| formula | symmetry | system | functional | remark | enthalpy of formation [eV atom⁻¹] |
|---|---|---|---|---|---|
| Au1 Pd1 Sn8 | C222 | - | RPBE | doubtful: it includes the strain energy of another functional's geometry | -0.12 |
| CsLi3S2 | P-3m1 | - | PET-OMat-S (machine-learned potential) | - | -1.04 |
| Br3 Cl5 Hf1 Zr1 | P1 | - | optB88-vdW | - | -2.00 |
| C2 Si1 Ta1 | P3m1 | - | revPBE | doubtful: it includes the strain energy of another functional's geometry | 0.08 |
| Ge2 O8 Si1 Sn1 | P$\bar{1}$ | - | r2SCAN+D3(BJ) | - | -2.09 |
| Ta3Br8 | - | sheet | PET-OMAD-S (machine-learned potential) | - | -1.01 |
| MoGeSi | I4mm | - | DFT (PBEsol) | - | -0.40 |
| Ge1 Si1 W1 | I4mm | - | DFT-LDA | - | -0.20 |
| Si3Sn2C | P321 | - | SevenNet-l3i5 (machine-learned potential) | - | 0.30 |
| Hf2 I1 Mg1 N3 | P4/mmm | - | PET-OMat-S (machine-learned potential) | - | -1.32 |
| S8 Sn3 Ti1 | R$\bar{3}$m | - | PET-OMat-S (machine-learned potential) | - | -0.56 |
| Al4 C4 Ti1 V7 | Pm | - | PET-MAD-S 1.6 (machine-learned potential) | - | -0.64 |
| In2GaAlSb3As | Pmm2 | - | DFT-LDA | - | -0.12 |
| As1 Cd1 K4 P1 | R3m | - | DFT (PBEsol) | - | -0.37 |
| Bi2 Sn1 Zn1 | R3m | - | DFT (PBE) | - | 0.07 |
| Mo1 Si6 W2 | Fmmm | - | PET-MAD-S 1.6 (machine-learned potential) | - | -0.36 |
| KGdOSe | R3m | - | DFT (PBE) | - | -2.11 |
| B1 Ga1 N1 P1 | Pmn2$_1$ | - | WC | doubtful: it includes the strain energy of another functional's geometry | -0.48 |
| C49 hafnium disilicide | Cmcm | - | DFT (PBE) | doubtful: it includes the strain energy of another functional's geometry | -0.56 |
| H3 Pb1 Zr1 | Cmcm | - | TPSS | doubtful: it includes the strain energy of another functional's geometry | -0.12 |
| Cd3 Pb9 S5 Se1 Te6 | Cm | - | PET-OMAD-S (machine-learned potential) | - | -0.42 |
| F10 Mg1 V2 Zn1 | C2 | - | DFT-LDA | doubtful: it includes the strain energy of another functional's geometry | -3.05 |
| Al2 As1 Ga1 P1 Sb1 | P1 | - | PBEsol+D3 | doubtful: it includes the strain energy of another functional's geometry | -0.32 |
| Al3PAsSb | Imm2 | - | DFT (PBE) | - | -0.38 |